r2SCAN+D4 predicts that In₅Ga₃Te₂Se₆ (P1) has a calculated widest DOS gap near the Fermi level E_F of 0.924 eV and a calculated HOMO-LUMO energy gap ΔE_HL of 0.924 eV.

hybrid DFT (HSE06) gives Y4Ag2InGa (R-3m) a near-Fermi-level density of states (DOS, window half-width ≈ 0.4 eV) of 0.509 states/eV per atom.

optPBE-vdW gives an ultrathin sheet of InSbGeTe₄ (R3m) (1 layer) (remark: doubtful) an E_vac − E_CBM of 5.1 eV.

DFT (PBEsol) predicts that KNa₂Au₃C₆ (C2/m) has an electron band mass of 0.31 m₀.